DFT results

According to r²SCAN, an O vacancy near the interface of amorphous La2O3 on amorphous HfO2 (1.2 Å into the amorphous HfO2 from interface 2, at a site bonded to 3 Hf + 1 La) (remark: one site in one model; shallow levels aren't counted; a lower structure may be missing) has a preferred charge state for a Fermi level at the valence band top of amorphous La2O3 of 2 e and a stable charge state at the CBM of amorphous La2O3 of 0.00 e. According to r2SCAN on HSE06 geometries, tantalum on the zirconium site adjacent to aluminum on the zirconium site in monoclinic O2Zr in P21/c (charge -1, spin 1/2, about C1 symmetry, nucleus: O with 1 Ta at 2.02 Å and 2 Zr at 2.12 to 2.14 Å, 2.02 Å from the atom with the most spin) has a ¹⁷O nuclear quadrupole coupling e²Qq/h of -1.32 MHz and a Voronoi atomic spin population ρ of 0.022 electrons.